| Crystal | Space group | Method | Result |
|---|---|---|---|
| FePtPdNi | I-4m2 | PET-OMat-S (machine-learned potential) | lowest Γ-point phonon frequency excluding acoustic modes (imaginary reported as negative) 127.3 cm^-1 |
| rhombohedral PtPd2Ge4 | #166 | PET-MAD-S 1.6 (machine-learned potential) | lowest Γ-point phonon frequency excluding acoustic modes (imaginary reported as negative) 42.48 cm^-1 |
| tetragonal ordered Cd0.2Hg0.4Zn0.4Se | #119 | Stillinger-Weber (force field) | lowest Γ-point phonon frequency excluding acoustic modes (imaginary reported as negative) 40.36 cm^-1 |
| orthorhombic MgZn6Ga2 | #71 | SevenNet-0 (machine-learned potential) | lowest Γ-point phonon frequency excluding acoustic modes (imaginary reported as negative) 25.91 cm^-1 |
| orthorhombic LiVF4 | #65 | GGA-PBEsol | lowest Γ-point phonon frequency excluding acoustic modes (imaginary reported as negative) 70.25 cm^-1 |
| monoclinic Ba4AuAg2 | #12 | GGA-PBEsol | lowest Γ-point phonon frequency excluding acoustic modes (imaginary reported as negative) 41.01 cm^-1 |
| orthorhombic SrAuP | #36 | r²SCAN | lowest Γ-point phonon frequency excluding acoustic modes (imaginary reported as negative) 26.89 cm^-1 |
| orthorhombic Ta3WMo2 | #65 | GGA-PBEsol | lowest Γ-point phonon frequency excluding acoustic modes (imaginary reported as negative) 138.9 cm^-1 |
| trigonal PtCu4Ga | #164 | SevenNet-l3i5 (machine-learned potential) | lowest Γ-point phonon frequency excluding acoustic modes (imaginary reported as negative) 71.51 cm^-1 |
| orthorhombic Hf2ZrIrN | #63 | GGA-PBEsol | lowest Γ-point phonon frequency excluding acoustic modes (imaginary reported as negative) 80.82 cm^-1 |
| CaLa2P | R-3m | GGA-PBEsol | lowest Γ-point phonon frequency excluding acoustic modes (imaginary reported as negative) 51.45 cm^-1 |
| tetragonal CaLa2Cu3 | #123 | PET-OMat-S (machine-learned potential) | lowest Γ-point phonon frequency excluding acoustic modes (imaginary reported as negative) 43.58 cm^-1 |
| tetragonal Ta3Ge2 | #127 | PET-MAD-S 1.6 (machine-learned potential) | lowest Γ-point phonon frequency excluding acoustic modes (imaginary reported as negative) 63.64 cm^-1 |
| tetragonal Hf3Zn2In | #123 | PET-OMat-S (machine-learned potential) | lowest Γ-point phonon frequency excluding acoustic modes (imaginary reported as negative) 61.26 cm^-1 |
| rhombohedral KScSeTe | #160 | GGA-PBEsol | lowest Γ-point phonon frequency excluding acoustic modes (imaginary reported as negative) 98.23 cm^-1; direction-averaged optical dielectric constant 8.057; n∞ (orientational average) 2.839 |
| tetragonal Na3CrO4 | #121 | PET-OMat-S (machine-learned potential) | lowest Γ-point phonon frequency excluding acoustic modes (imaginary reported as negative) 122.0 cm^-1 |